Crystal & System & Functional & Remark & Switching barrier [meV per 10-atom cell] \\
\hline
CuInP2S6-type monolayer of CuInP2Se6 & uniform polarization reversal at fixed lattice & HSE06 on r2SCAN+rVV10 geometries & not checked against measurements; not at this method's own saddle & 105.75 \\